DFT results

non-crystalline Al2O3 with 7.2 surface OH groups per square nanometer, reaction C5H15N2OSi* + H* → C5H16N2OSi at a full inhibitor layer of tris(dimethylamino)(methyl)silane (bound by SiMe(NMe2)3 + H* → SiC5H15N2* + C2H7N; 1.8 per nm²), 1.11 nm² supercell by transition-state theory on optB88-vdW//r2SCAN+rVV10 (remark: r2SCAN+rVV10 missed its lab check on layers' densities and losses; one patch of a glass that a learned potential made; the slab has a lower form) => Arrhenius activation energy of the forward reaction (250 °C) 0.66 eV, log10 of the rate constant of the forward reaction in s⁻¹ (250 °C) 7.7, log10 of the reverse rate constant in s⁻¹ (250 °C) 12.5, Arrhenius activation energy of desorption of the gaseous product (250 °C) 1.31 eV, log10 of the rate constant of desorption of the gaseous product in s⁻¹ (250 °C) 6.2
non-crystalline HfO2 with 6.7 surface OH groups per square nanometer, reaction C4H12NOSi* + H* → C4H13NOSi at a full inhibitor layer of bis(dimethylamino)dimethylsilane (bound by SiMe2(NMe2)2 + H* → SiC4H12N* + C2H7N; 1.7 per nm²), 1.19 nm² supercell by transition-state theory on rev-vdW-DF2//r2SCAN+rVV10 (remark: r2SCAN+rVV10 missed its lab check on layers' densities and losses; one patch of a glass that a learned potential made) => Arrhenius activation energy of the forward reaction (250 °C) 1.01 eV, log10 of the rate constant of the forward reaction in s⁻¹ (250 °C) 1.6, log10 of the reverse rate constant in s⁻¹ (250 °C) 12.9, Arrhenius activation energy of desorption of the gaseous product (250 °C) 1.31 eV, log10 of the rate constant of desorption of the gaseous product in s⁻¹ (250 °C) 7.6